rhombohedral TeSe2(0001) in R-3m by r2SCAN+D4 -> surface energy per unit area 0.1 J m-2
monoclinic La2PtGe in P2_1/m by r2SCAN+rVV10 -> heat of formation -1.1 eV/atom
PbTe3 in P4/mmm, compare: mixture by LDA against the same mixture relaxed again -> energy above the competing phase assemblage in the local-density approximation 35 meV atom⁻¹
Pb3(BO3)2 in C2/m, (001) surface by band alignment in G0W0 (on r2SCAN's bands) -> G₀W₀ ionisation potential (IP) 6.37 eV, EA (G0W0, most stable surface) 1.96 eV
LiGaSe2 in Pna21 by DFT-r2SCAN -> bulk modulus B_0 39 GPa
tetragonal palladium(II) selenide in P4_2/mbc, interstitial B atom by r2SCAN, against HSE06's band edges -> distance of the deepest charge transition level from the closer band edge 0.27 eV
tetragonal Ti2WO6 in P4_2/mnm by DFT-r2SCAN -> calculated density 6.48 g cm⁻³, signed distance to the hull of all other phases (positive above) 61 meV atom⁻¹, cohesive energy of the solid 6.68 eV/atom
orthorhombic AgNb3O8 in Ibam by DFT-r2SCAN -> hole polaron level depth (ε_pol − E_VBM) 1.07 eV, E_ST(h⁺) 0.47 eV, energy level above the VBM of a hole self-trapped on O 0.00 eV
orthorhombic Pd6Ag5Ga(123) in Immm by DFT-r2SCAN -> surface energy per unit area 1.2 J m-2
orthorhombic MgVO3(111) in Cmcm by DFT-r2SCAN -> surface energy per unit area 0.8 J m-2
L-SbOF in Pnma by DFT-HSE06 -> calculated band gap 4.3 eV
trigonal BiMg32Nb15O72 in P3 by DFT-HSE06 -> calculated band gap in the presence of spin-orbit coupling 4.23 eV
orthorhombic Sb4Se3S3 in Pmc2_1, neutral missing Sb atom, Sb-rich chemical potentials by r2SCAN+rVV10 -> E_f 2.3 eV
zinc-blende aluminum arsenide by DD-r2SCANH with spin-orbit coupling -> minimum direct energy gap less the fundamental gap with the dielectric-dependent hybrid DD-r²SCANH 0.86 eV
ScTaGe in P4/nmm, (001) surface by DFT-r2SCAN -> electron work function 2.6 eV
tetragonal CaCo2Si2 in I4/mmm by r2SCAN+rVV10 -> bulk modulus B_0 124 GPa